Relaxed structures from a DFT study of the aqueous cleavage of the Ge-N bond of GeF3-NHGe(OH)3 (a cluster model of the oxidised surface of a nitride of Ge) by HCl; 3 further explicit waters, its parts already together

They can include metastable forms and fragments. Learned potentials proposed many of the starting structures.

The reactants' complex (1 Cl, 3 F, 2 Ge, 11 H, 1 N and 6 O atoms, singlet), relaxed in B3LYP-D4 in a continuum of water:
24
pbc="F F F"
O 0.458 1.915 -0.703
Ge 0.237 1.504 1.04
O -0.342 2.906 1.95
O 1.732 0.905 1.757
N -1.075 0.231 1.084
Ge -2.719 0.331 0.426
F -3.319 1.957 0.315
F -3.913 -0.548 1.335
F -2.966 -0.301 -1.19
Cl -0.031 -2.885 1.023
O 2.438 -1.247 0.183
O -0.65 -1.921 -1.887
O 1.272 -0.273 -1.909
H 1.033 2.685 -0.853
H 0.23 3.685 1.856
H 2.107 0.148 1.243
H -0.733 -0.746 1.175
H 1.755 -1.9 0.492
H 1.841 -0.661 -1.157
H 3.286 -1.717 0.158
H -1.507 -1.461 -1.839
H -0.525 -2.314 -0.986
H 0.446 -0.909 -1.96
H 0.948 0.615 -1.553

The products' complex (1 Cl, 3 F, 2 Ge, 11 H, 1 N and 6 O atoms, singlet), relaxed in B3LYP-D4 in a continuum of water:
24
pbc="F F F"
O 2.654 -1.365 -2.182
Ge 1.627 -1.022 -0.798
O 1.792 0.65 -0.271
O 1.821 -2.236 0.465
N -0.143 -1.207 -1.52
Ge -0.889 -0.205 2.388
F 0.071 -1.781 2.56
F -1.653 -0.934 0.946
F -1.818 1.326 2
Cl -1.941 -0.521 4.26
O 0.635 0.732 2.276
O -0.883 1.222 -2.589
O -1.225 2.706 -0.319
H 3.597 -1.205 -2.011
H 1.367 0.797 0.609
H 1.226 -2.089 1.235
H -0.214 -1.997 -2.174
H -1.72 1.217 -3.077
H -0.44 -0.317 -2.013
H -1.464 2.213 0.493
H -0.812 -1.361 -0.749
H -1.057 1.764 -1.777
H 1.372 0.22 2.65
H -1.902 3.395 -0.403

An intermediate (1 Cl, 3 F, 2 Ge, 11 H, 1 N and 6 O atoms, singlet), relaxed in B3LYP-D4 in a continuum of water:
24
pbc="F F F"
O 1.768 -2.12 -1.295
Ge 0.615 -1.843 0.021
O 1.235 -1.084 1.477
O 0.074 -3.418 0.615
N -0.882 -0.862 -0.649
Ge -0.568 0.905 -1.628
F -0.254 2.527 -2.356
F -2.351 1.216 -1.503
F 1.239 0.591 -1.502
Cl -0.719 -0.121 -3.641
O -0.417 1.769 0.15
O -1.996 0.467 1.807
O 1.983 1.556 1.257
H 1.956 -1.274 -1.741
H 1.538 -0.15 1.369
H -0.215 -4.016 -0.093
H -1.505 -0.667 0.152
H 2.145 2.031 2.088
H 0.508 1.759 0.535
H -1.021 1.376 0.85
H -1.414 -1.476 -1.278
H -2.862 0.856 2.007
H -1.609 0.235 2.666
H 2.75 1.743 0.692

An intermediate (1 Cl, 3 F, 2 Ge, 11 H, 1 N and 6 O atoms, singlet), relaxed in B3LYP-D4 in a continuum of water:
24
pbc="F F F"
O 2.426 0.374 -1.658
Ge 1.892 0.805 -0.039
O 0.85 2.255 0.003
O 3.367 1.054 0.905
N 0.787 -0.535 0.704
Ge -0.256 -1.936 -0.448
F 0.534 -3.155 0.659
F -1.63 -1.732 0.769
F 1.213 -2.02 -1.578
Cl -1.342 -3.581 -1.578
O -0.996 -0.557 -1.469
O -1.663 1.624 -0.456
O -2.536 0.625 1.738
H 2.078 -0.519 -1.884
H 1.255 3.054 -0.374
H 3.195 1.452 1.776
H 1.356 -1.095 1.35
H -0.768 2.029 -0.256
H -2.066 1.334 0.442
H -2.315 -0.301 1.494
H 0.087 -0.066 1.294
H -1.414 0.715 -0.931
H -0.556 -0.469 -2.329
H -3.497 0.643 1.865

An intermediate (1 Cl, 3 F, 2 Ge, 11 H, 1 N and 6 O atoms, singlet), relaxed in B3LYP-D4 in a continuum of water:
24
pbc="F F F"
O 1.913 -0.76 0.652
Ge 1.753 0.074 -0.933
O 2.421 1.714 -0.811
O 2.854 -0.673 -2.109
N 0.005 -0.065 -1.465
Ge -1.234 1.271 -1.189
F -2.279 0.68 -2.566
F -2.596 1.021 -0.074
F -0.24 1.823 0.317
Cl -1.123 3.295 -2.011
O -1.289 -2.26 -0.05
O -0.113 -1.472 2.075
O -0.967 0.839 2.734
H 2.782 -0.636 1.07
H 1.816 2.285 -0.307
H 2.669 -1.616 -2.246
H -0.066 -0.448 -2.412
H -1.925 0.904 2.87
H -0.874 -1.564 -0.615
H -2.244 -2.104 -0.112
H -0.695 -1.831 1.307
H 0.745 -1.205 1.599
H -0.787 1.306 1.887
H -0.526 -0.58 2.39

An intermediate (1 Cl, 3 F, 2 Ge, 11 H, 1 N and 6 O atoms, singlet), relaxed in B3LYP-D4 in a continuum of water:
24
pbc="F F F"
O -0.182 -1.148 1.939
Ge -1.113 0.204 1.311
O -0.44 1.801 1.61
O -2.784 0.116 1.858
N -1.308 0.002 -0.604
Ge -1.128 -1.734 -1.448
F -0.74 -3.226 -0.583
F -2.887 -2.033 -1.11
F 0.68 -1.425 -1.582
Cl -1.372 -1.822 -3.6
O 2.041 1.74 0.518
O 0.487 1.794 -1.765
O 2.19 -0.985 0.629
H 0.744 -1.156 1.579
H 0.499 1.868 1.289
H -2.875 0.18 2.824
H -2.25 0.351 -0.833
H 2.282 0.786 0.601
H 2.821 2.252 0.781
H 1.123 1.898 -1.02
H 0.075 2.665 -1.868
H -0.627 0.673 -1.061
H 1.807 -1.244 -0.236
H 2.957 -1.56 0.772

An intermediate (1 Cl, 3 F, 2 Ge, 11 H, 1 N and 6 O atoms, singlet), relaxed in B3LYP-D4 in a continuum of water:
24
pbc="F F F"
O -0.543 -1.843 -0.629
Ge 0.933 -0.957 -1.097
O 1.882 -1.867 -2.293
O 0.183 0.484 -1.855
N 2.132 -0.632 0.22
Ge 1.973 0.244 1.789
F 3.687 0.031 2.303
F 2.09 2 1.912
F 1.381 -0.53 3.265
Cl -1.395 3.204 1.288
O 0.023 0.575 1.363
O -2.905 -0.646 -0.026
O -2.066 1.493 -1.059
H -0.348 -2.669 -0.156
H 1.349 -2.157 -3.052
H 0.834 1.139 -2.16
H -1.877 2.133 -0.295
H -1.166 1.159 -1.396
H -0.372 1.506 1.411
H -0.615 -0.033 1.777
H 3.062 -1.015 0.047
H -2.097 -1.184 -0.218
H -3.634 -1.078 -0.498
H -2.51 0.644 -0.64
